Calculated properties

Formula	Space group	System	Method	Remark	Surface energy [J/m2]	experiment
monoclinic intermetallic LaGa₃ (100)	C2/m	thickness t = 10.9 Å	r2SCAN	-	0.92	-
orthorhombic Cd₄HgS₄Se (010)	Imm2	thickness t = 4.2 Å	PBEsol	-	0.31	-
tetragonal Li₂BaSiTe₄ (100)	I4̄2m	thickness t = 11.2 Å	HSEsol	doubtful: it includes the strain energy of another functional's geometry	0.35	-
monoclinic cesium calcium manganese chloride (CsCaMnCl₆)	C2	(100) surface plane, thickness t = 13.8 Å	r2SCAN	-	0.17	-
monoclinic yttrium niobium oxide (YNb₂O₆)	C2/m	(010) surface plane, thickness t = 7.6 Å	HSE06	doubtful: it includes the strain energy of another functional's geometry	0.82	-
MnFeB2	Amm2	(010) surface, 4.3 Å film	r²SCAN+rVV10	-	3.59	-
rhombohedral InAl₃P₃Sb (112̄0)	R3m	thickness t = 8.1 Å	r2SCAN	-	0.72	-
orthorhombic intermetallic BaCuGa₂ (001)	Cmcm	thickness t = 3.5 Å	MACE-MPA-0 (machine-learned potential)	-	0.76	-
Ba4SbBiO	I4mm	(100) surface, 13.0 Å film	PBEsol	-	0.61	-
SrCoTeO5	C2/c	(110) surface, 10.4 Å film	r2SCAN	-	0.79	-
cubic intermetallic TiCoNiZn (110)	F4̄3m	thickness t = 4.1 Å	r2SCAN	-	2.03	-
orthorhombic scandium bismuth telluride (Sc₃BiTe₂)	Immm	(001) surface plane, thickness t = 18.6 Å	LDA	doubtful: it includes the strain energy of another functional's geometry	0.87	-
SnSiO4	Cmmm	(010) surface, 12.9 Å film	rigid-ion Morse (force field)	-	1.94	-
tetragonal gallium(III) phosphide (GaP)	P4₂/mnm	(001) surface plane, thickness t = 7.7 Å	SevenNet-l3i5+D3(BJ) (machine-learned potential)	-	0.91	GaP (zinc-blende, F-43m): surface energy = 1.9 J/m² ((110) face)
tetragonal niobium tungsten oxide (NbWO₄)	I4₁md	(110) surface plane, thickness t = 9.8 Å	r2SCAN	-	1.34	-
monoclinic MgZnSi₂O₆ (110)	C2/c	thickness t = 12.9 Å	PBEsol	-	0.93	-
monoclinic cesium sodium magnesium oxide (CsNaMgO₂)	C2/c	(110) surface plane, thickness t = 10.0 Å	MACE-MPA-0 (machine-learned potential)	-	0.28	-
trigonal intermetallic Ta₄Nb₅ (101̄0)	P3̄m1	thickness t = 8.0 Å	PBEsol	-	2.72	-
monoclinic Mg₂Zn₃SSe₄ (010)	Cm	thickness t = 8.1 Å	MS1	doubtful: it includes the strain energy of another functional's geometry	0.42	-
tetragonal intermetallic Ta₂WCu (110)	P4/mmm	thickness t = 11.5 Å	HSE03	doubtful: it includes the strain energy of another functional's geometry	2.61	-
double perovskite Y₂CoMnO₆ (010)	-	thickness t = 11.1 Å	HSE06	doubtful: it includes the strain energy of another functional's geometry	1.41	-
tetragonal strontium calcium oxide (Sr₄CaO₅)	I4/m	(001) surface plane, thickness t = 5.1 Å	r²SCAN+D3(BJ)	-	0.75	-
hexagonal intermetallic RuPt (112̄0)	P6̄m2	thickness t = 6.9 Å	rMS-RPBEl	-	2.54	-
orthorhombic intermetallic V₃Mo (100)	Immm	thickness t = 9.0 Å	PBEsol	-	3.16	-
trigonal yttrium chromium oxide (YCr₂O₆)	P3̄1m	(112̄0) surface plane, thickness t = 9.8 Å	r2SCAN	doubtful	0.44	-
tetragonal intermetallic RuCo₂CuAl₄ (100)	I4/mmm	thickness t = 7.9 Å	PET-OMat-S (machine-learned potential)	-	1.92	-
tetragonal intermetallic Cr₃Pd₂ (110)	I4/mmm	thickness t = 5.9 Å	MS-B86bl	doubtful: it includes the strain energy of another functional's geometry	2.56	-
tetragonal intermetallic PdNiSn₄ (101)	P4/mmm	thickness t = 3.7 Å	MACE-MPA-0 (machine-learned potential)	-	0.54	-
tetragonal cadmium mercury zinc telluride (CdHg₂Zn₂Te₅)	I4̄m2	(100) surface plane, thickness t = 8.9 Å	PET-OMAD-S (machine-learned potential)	-	0.23	-
monoclinic tantalum iridium oxide (TaIrO₄)	C2/m	(100) surface plane, thickness t = 11.9 Å	PBEsol	-	1.54	-
tetragonal calcium nickel ruthenium germanide (CaNiRuGe₂)	I4̄m2	(100) surface plane, thickness t = 6.0 Å	r²SCAN+rVV10	-	1.77	-
orthorhombic In₄GaP₄As (010)	Imm2	thickness t = 4.1 Å	r2SCAN	doubtful: it includes the strain energy of another functional's geometry	0.57	-